α-Al2O3 in R-3c, F on O's site next to Ga on Al's site, charge +1, atom: F with 3 Al at 1.92 to 2.18 Å and 1 Ga at 2.27 Å, part of the defect; PBEsol ΔSCF on r2SCAN geometries (remark: such values missed their lab check, which had only other elements); ΔEB(F 1s) relative to F_O (q = +1) -0.20 eV
amorphous HfO2 with 6.7 OH per nm², F atom (bonded to H; accepting an H bond from O) of intact adsorbed HF, coverage 0.84 per nm²; PBEsol ΔSCF on r2SCAN+rVV10 geometries (remark: not checked against measurements; one small patch, and a learned potential made the glass; partly dissociated, with a bond stretched by over 18%; at best metastable, as a reacted form is lower); F 1s binding energy shift relative to F bonded to H in gas-phase HF -5.03 eV